crystal; symmetry; system; theory; result
GaMn2Ta; P4/mmm, No. 123; +3.6% (001) biaxial strain, out-of-plane dimension fixed; DFT-LDA; net spin moment 0.47 Bohr magnetons per atom
C15Bi2O15W3; P-1, No. 2; under an applied pressure of 1 GPa; HSE06 hybrid DFT; calculated band gap 2.65 eV